When the reaction Sc(Me-amd)Cp2(g) + SiH3Cl(g) → ScSi(s) + 5/2 CpH(g) + 3/2 HCN(g) + 9/4 H2(g) + 1/4 N2(g) + HCl(g) (Me-amd: N,N'-dimethylacetamidinate) is calculated with RPBE//rev-vdW-DF2 (remark: this method missed its lab check, putting depositions too far uphill), the reaction energy without zero-point or thermal corrections is 5.44 eV, the thermodynamic driving force as ΔG of reaction at 200 °C, each gas at 1 bar is 1.26 eV, the thermodynamic driving force as ΔG of reaction at 300 °C, each gas at 1 bar is 0.52 eV and the thermodynamic driving force as ΔG of reaction at 400 °C, each gas at 1 bar is -0.23 eV.

We ran optB88-vdW//rev-vdW-DF2 on the reaction of MoCl5(g) with 5/3 Al(CH3)3(g) to give Mo(s), 5/3 AlCl3(g) and 5/2 C2H6(g) (remark: this method missed its lab check, putting depositions too far uphill) and found that its reaction energy without zero-point or thermal corrections is -5.70 eV, its thermodynamic driving force as ΔG of reaction at 200 °C, each gas at 1 bar is -5.91 eV, its thermodynamic driving force as ΔG of reaction at 300 °C, each gas at 1 bar is -5.98 eV and its thermodynamic driving force as ΔG of reaction at 400 °C, each gas at 1 bar is -6.04 eV.

When the reaction Zr(N(CH3)2)4(g) + 2/3 Si3H8(g) → ZrSi2(s) + 4 CH3NCH2(g) + 14/3 H2(g) is calculated with rev-vdW-DF2 (remark: this method missed its lab check, putting depositions too far uphill), the reaction energy without zero-point or thermal corrections is 4.00 eV, the thermodynamic driving force as ΔG of reaction at 200 °C, each gas at 1 bar is -0.92 eV, the thermodynamic driving force as ΔG of reaction at 300 °C, each gas at 1 bar is -1.79 eV and the thermodynamic driving force as ΔG of reaction at 400 °C, each gas at 1 bar is -2.66 eV.

We ran r²SCAN+rVV10//rev-vdW-DF2 on the reaction Rh(C2H4)2(acac)(g) + 47/4 O2(g) → Rh(s) + 9 CO2(g) + 15/2 H2O(g) (acac: acetylacetonate) (remark: this method missed its lab check, putting depositions too far uphill) and found that its reaction energy without zero-point or thermal corrections is -48.60 eV, its thermodynamic driving force as ΔG of reaction at 200 °C, each gas at 1 bar is -50.58 eV, its thermodynamic driving force as ΔG of reaction at 300 °C, each gas at 1 bar is -51.05 eV and its thermodynamic driving force as ΔG of reaction at 400 °C, each gas at 1 bar is -51.51 eV.

When the reaction MoBr<sub>4</sub>(g) + 6 Si<sub>2</sub>Cl<sub>6</sub>(g) → MoSi<sub>2</sub>(s) + 4 SiBrCl<sub>3</sub>(g) + 6 SiCl<sub>4</sub>(g) is calculated with rev-vdW-DF2 (remark: this method missed its lab check, putting depositions too far uphill), the reaction energy without zero-point or thermal corrections is -3.88 eV, the thermodynamic driving force as ΔG of reaction at 200 °C, each gas at 1 bar is -5.47 eV, the thermodynamic driving force as ΔG of reaction at 300 °C, each gas at 1 bar is -5.75 eV and the thermodynamic driving force as ΔG of reaction at 400 °C, each gas at 1 bar is -6.03 eV.

When the reaction Pt(acac)2(g) + 6 O2(g) → Pt(s) + 6 CO2(g) + 4 CO(g) + 7 H2(g) (acac: acetylacetonate) is calculated with RPBE//rev-vdW-DF2 (remark: this method missed its lab check, putting depositions too far uphill), the reaction energy without zero-point or thermal corrections is -19.11 eV, the thermodynamic driving force as ΔG of reaction at 200 °C, each gas at 1 bar is -26.87 eV, the thermodynamic driving force as ΔG of reaction at 300 °C, each gas at 1 bar is -28.18 eV and the thermodynamic driving force as ΔG of reaction at 400 °C, each gas at 1 bar is -29.50 eV.